intermetallic TiTa2W2Cr (space group No. 12), +2.4% [100] uniaxial strain / GGA-PBEsol / d_max from Ti to its first coordination shell: 2.592 Å / ⟨ε⊥⟩: -0.728 %
cubic AlAs, ε = +1.5% along [111], all other strain components zero / GGA-PBE / hole eff. mass (directional harmonic avg.): 0.218 m0 / E(ε) − E(0): 2.176 meV/atom / σ (uniaxial, tension positive): 1.974 GPa
TiAlPbLaO6 (space group No. 216) / HSE03 / computed electronic band gap: 3.6 eV
strontium aluminum zirconium oxide (SrAl2ZrO6) (space group No. 123) / HSE03 / computed electronic band gap: 2.8 eV
intermetallic TbEu2Co3Pb (space group No. 63) / PBE+U / volume: 23 Å³ per atom
intermetallic W3Ag (space group No. 10) / GGA-PBE / minimum first-shell coordination distance d_min of Ag: 2.701 Å / d_max from Ag to its first coordination shell: 3.258 Å
intermetallic La5V2Ru3 (space group No. 199) / GGA-PBE / volume: 25 Å³ per atom
SnGe6SeTe6 (space group No. 8), +4.5% [100] uniaxial strain / GGA-PBE / hole eff. mass (directional harmonic avg.): 0.269 m0